First-principles data

Ag1 Al3 Ca3 in C2/m by r2SCAN -> main component V_zz of the EFG tensor at Ag 4.89 ×10²¹ V/m², electric field gradient asymmetry η at the silver nucleus 0.09
Cu3 Ga1 Sc2 in Fmmm by r2SCAN -> main component V_zz of the EFG tensor at Ga 12.9 ×10²¹ V/m², electric field gradient asymmetry η at the gallium nucleus 0.03, Ga quadrupolar coupling magnitude 53.4 MHz, highest ν_NQR(Ga) 26.7 MHz
Al3 Ge2 La3 Rh1 in P-62m by r2SCAN -> main component V_zz of the EFG tensor at La -3.64 ×10²¹ V/m², electric field gradient asymmetry η at the lanthanum nucleus 0.46, La quadrupolar coupling magnitude 18.2 MHz, highest ν_NQR(La) 3.81 MHz, main component V_zz of the EFG tensor at Rh 2.44 ×10²¹ V/m², electric field gradient asymmetry η at the rhodium nucleus 0.00
SrLa2Ni4Ga2 in C2/m by r2SCAN -> main component V_zz of the EFG tensor at Sr -9.53 ×10²¹ V/m², electric field gradient asymmetry η at the strontium nucleus 0.27, Sr quadrupolar coupling magnitude 70.3 MHz, highest ν_NQR(Sr) 11.6 MHz, main component V_zz of the EFG tensor at La 8.25 ×10²¹ V/m², electric field gradient asymmetry η at the lanthanum nucleus 0.53
Ir1 Mg3 Pd2 Y3 in P-62m by r2SCAN -> main component V_zz of the EFG tensor at Pd 5.40 ×10²¹ V/m², electric field gradient asymmetry η at the palladium nucleus 0.00, Pd quadrupolar coupling magnitude 86.2 MHz, highest ν_NQR(Pd) 25.9 MHz
Cd1 Np2 O9 Rb3 in P3m1 by r²SCAN+U -> main component V_zz of the EFG tensor at Cd -0.34 ×10²¹ V/m², electric field gradient asymmetry η at the cadmium nucleus 0.07
BSeF in R3m by r²SCAN+rVV10 -> main component V_zz of the EFG tensor at F 15.0 ×10²¹ V/m², electric field gradient asymmetry η at the fluorine nucleus 0.00
Ga4 In2 Mg3 in C2/c by r2SCAN -> main component V_zz of the EFG tensor at In -3.41 ×10²¹ V/m², electric field gradient asymmetry η at the indium nucleus 0.75, In quadrupolar coupling magnitude 63.7 MHz, highest ν_NQR(In) 10.1 MHz